- TiSi<sub>2</sub> (Fddd), point defect H<sub>i</sub>, another low-lying interstitial site, hydrogen adjacent to 2 silicon and 2 titanium atoms, 1.50 Å from the nearest silicon position in the perfect crystal: r²SCAN d<sub>min</sub>(H-Si) 1.73 angstrom, d<sub>min</sub>(H-Ti) 1.82 angstrom